Simulation summary

| Compound | Space group | Functional | Remark | CBM effective mass [m₀] |
|---|---|---|---|---|
| CsNO2 | Cm | DFT-LDA | doubtful | 5.36 |
| CdMnFr2BrCl5 | Cm, monoclinic | r²SCAN | - | 0.54 |
| Zn3AsClI2 | Pm | r²SCAN | - | 0.21 |
| Mg6GeO8 | Fm-3m, cubic | TASK | - | 0.45 |
| Ga2In2TeS5 | Cm, monoclinic | r2SCAN+D3(BJ) | - | 0.23 |
| InCdRbI6 | P312, trigonal | GGA-PBEsol | - | 0.53 |
| AlInS3 | R3c, rhombohedral | r²SCAN | - | 0.17 |
| LiBiTi2O6 | P4mm | r2SCAN+D3(BJ)-ATM | doubtful | 1.05 |
| ordered K2S0.5Se0.5 | R-3m, rhombohedral | r²SCAN | - | 0.36 |
| PtZrHfS6 | Cm, monoclinic | r2SCAN+SOC | - | 1.66 |
| Sn2Hf2Se5S3 | Cm, monoclinic | r2SCAN+D3(BJ) | doubtful | 0.53 |
| AgMgAsO4 | Cmcm, orthorhombic | MS-B86bl | - | 0.33 |
| CaSrNBr | R3m, rhombohedral | GGA-PBEsol | - | 0.54 |
| LaAuOS | P4/nmm | r²SCAN | - | 0.29 |
| Al2Sr2O5 | C2/m, monoclinic | r²SCAN | - | 0.39 |
| NbAlCa2O6 | Fm-3m, cubic | vdW-DF-cx | - | 0.79 |
| Ca3Al2GaSi2NbO14 | C2 | r2SCAN+D3(BJ) | doubtful | 2.43 |
| MnHfO3 | R-3 | GGA-PBEsol | doubtful | 2.74 |
| Sr3Na3P2Sb | P-62m, hexagonal | GGA-PBEsol | - | 0.19 |
| Na2SICl3Br2 | Fmm2, orthorhombic | r²SCAN | - | 0.42 |
| Al2BeTe4 | I-4, tetragonal | DFT-LDA | doubtful | 1.53 |
| GaAlSe3 | Cc, monoclinic | r²SCAN | doubtful | 0.28 |
| Ga4P2AsSb | P-42m, tetragonal | DFT-LDA | doubtful: the gap is so narrow that the bands may be inverted | 0.04 |
| HfTlKF6 | P312, trigonal | r²SCAN | - | 1.19 |
| RbSnH2 | C2 | r²SCAN | - | 0.44 |
| La2CF2 | P-3m1, trigonal | rMGGAC | - | 0.68 |
| Ga4Ca3Sr3As8 | C2, monoclinic | r²SCAN | - | 0.36 |
| Al3InP2SbAs | Cm, monoclinic | TASK | - | 0.26 |
| ordered In0.5Al0.5S | Ima2, orthorhombic | r²SCAN | - | 0.35 |
| Cd2Li2Cs2Te3Se | C2, monoclinic | GGA-PBEsol | - | 0.17 |
| K2HOCl | P21/m | PBEsol+D3(BJ) | - | 0.46 |
| ZnPd3O6 | Cmmm, orthorhombic | r2SCAN+rVV10 | doubtful: the gap is so narrow that the bands may be inverted | 0.54 |